r²SCAN predicts that the (101) surface of GaAlTeO6 in P42nm (ending in O over Al, from the bulk band edges) has an electron affinity of 4.98 eV.
r²SCAN gives a random alloy of Si0.933W0.067C in F-43m a mixing energy of 70.6 meV/atom, an interaction parameter of 2.270 eV per shared site, a net spin moment of 0.00 μB/atom, a density of 3.97 g/cm³ and a volume above Vegard's law of 0.6 %.
r2SCAN+rVV10 with HSE06 band edges gives H at an interstitial site in ZnSr2SbP in P21/m, no. 11 (in the growth that favours it most) a formation energy with Fermi level at valence band top (charge +1) of 0.80 eV and a formation energy with Fermi level at valence band top (charge -1) of 1.17 eV.
r²SCAN gives the (101) surface of LuB2C2 in P4/mbm (ending in half a plane of Lu over BC) a surface energy of 1.92 J/m².
HSE predicts that a (10-17)-oriented surface of Ga2MnMgO6 in R3, no. 146 (O termination above Ga (out of MgGa), O and GaO, from the bulk band edges) has an ionization potential of 8.79 eV.
r²SCAN gives a neutral Fe vacancy in Ca2CuFeO3S in P4/nmm (Fe-rich) a formation energy of 3.60 eV.
HSE gives Mg vacancy in bridgmanite (MgSiO3) in Pnma (remark: further charges may be stable) a transition level above valence band (+3/+2) of 0.11 eV, a transition level below conduction band (+3/+2) of 7.82 eV, a transition level above valence band (+2/-2) of 1.35 eV and a transition level below conduction band (+2/-2) of 6.59 eV.
r²SCAN gives zinc oxysulphate (Zn3O(SO4)2) in Cmcm, no. 63 an energy above hull of 7 meV/atom, a cohesive energy of 4.13 eV/atom and a density of 3.88 g/cm³.
r²SCAN predicts that a (101)-oriented surface of GaNi2Ti2Sb in I-42d, no. 122 (half a layer of Ni termination above TiSb, Ni and TiGa, from the bulk band edges) has an electron affinity of 3.87 eV.
r²SCAN predicts that a neutral Ba vacancy in Pd5RhBa8 in I-4, no. 82 (site 8g at 0.06 0.19 0.31, Ba-rich) has a formation energy of 1.47 eV.
r²SCAN predicts that dilute O at the C position in AlNb2C MAX phase in P63/mmc, no. 194 (remark: with a chemical potential of -1.0 eV for the replaced atom) has a heat of solution from its element of -2.40 eV.
HSE06 on a learned potential's paths gives Al(i) diffusion in Al3InP4 in P-43m, no. 215 (ion charge: 3, path: the easiest) a migration barrier of 1.73 eV.